diamond cubic Si (Fd-3m), manganese on a lattice site (Mn_Si), charge -1, spin 2, about Cs symmetry, nucleus: Si with 4 Si at 2.33 to 2.36 Å, 3.87 Å from the atom with the most spin, mean of 2 alike by r2SCAN on HSE06 geometries (remark: may be spin-contaminated; the isotropic part lacks core polarization) → isotropic ²⁹Si hyperfine coupling a -5.16 MHz, axial ²⁹Si hyperfine coupling b (A∥ = a + 2b) -0.39 MHz
4H-CSi, hydrogen interstitial neighboring silicon-site magnesium (H_i–Mg_Si), 4H polytype, charge 0, spin 1/2, on the quasi-cubic site of Si, about C1 symmetry, nucleus: Si with 4 C at 1.86 to 1.91 Å, 1.87 Å from the atom with the most spin by HSE06 hybrid DFT (remark: the isotropic part lacks core polarization) → isotropic ²⁹Si hyperfine coupling a 25.5 MHz, axial ²⁹Si hyperfine coupling b (A∥ = a + 2b) 0.36 MHz
sinoite (N2OSi2), vacant oxygen site neighboring nitrogen on the oxygen site (Va_O–N_O), charge +2, spin 1/2, about Cs symmetry, nucleus: Si with 1 O at 1.62 Å and 3 N at 1.71 to 1.73 Å, 3.88 Å from the atom with the most spin, mean of 2 alike by r2SCAN on HSE06 geometries (remark: the isotropic part lacks core polarization) → isotropic ²⁹Si hyperfine coupling a 1.88 MHz, axial ²⁹Si hyperfine coupling b (A∥ = a + 2b) -0.31 MHz
beta-N4Si3, vacant nitrogen site neighboring silicon-site magnesium (Va_N–Mg_Si), charge -2, spin 1/2, on the N site with 3 Si at a mean 1.73 Å, about Cs symmetry, nucleus: Si with 3 N at 1.78 Å, with the most spin by PBEsol on HSE06 geometries (remark: the isotropic part lacks core polarization) → isotropic ²⁹Si hyperfine coupling a -783 MHz, axial ²⁹Si hyperfine coupling b (A∥ = a + 2b) -28.6 MHz